| compound | space group | system | experimental value | method | remark | result |
|---|---|---|---|---|---|---|
| Li2MnCoAs2 | P-4m2 | (001) surface, 12.5 Å film | - | PBE | doubtful | γ_surf 0.34 J m⁻² |
| Ni2AuCuSn4 | P2/m | Ga_{Ni} (next to 2 Cu and 6 Sn), 1 in 8 | - | PBEsol | - | length of lattice vector a 5.162 angstrom; unit-cell edge length b 4.121 angstrom; unit cell dimension c 7.064 angstrom; average of the 8 shortest interatomic distances from the doping site 2.708 angstrom; relative change in volume per atom 2.068 % |
| ordered Cd0.25Zn0.75O | Amm2 | - | - | PBE | - | mean atomic volume 14.1 Å³ per atom |
| ordered Si0.5Ge0.5 | P3m1 | (11-20) surface, 7.9 Å film, hydrogen-capped | - | PBE+rVV10L | - | electron affinity χ 3.42 eV |
| Cu | Fm-3m | (110) surface, 3.8 Å film | Cu (Fm-3m): mean surface energy 1.67 J/m² (near melting point) | PBEsol | - | γ_surf 1.88 J m⁻² |
| PbBi2Te4 | R3m | sheet, 1 layer | - | LDA | - | heat of formation -0.18 eV per atom |
| Si3CGe2 | Imm2 | (100) surface, 3.6 Å film | - | PBEsol | - | ionisation energy 5.04 eV |
| R-Nb2O5 | - | (110) surface, 7.3 Å film | - | r2SCAN | - | average nearest-neighbour interatomic distance 1.832 angstrom; z_max − z_min of the slab's atomic positions 5.891 angstrom; shortest interatomic distance d_min 1.806 angstrom |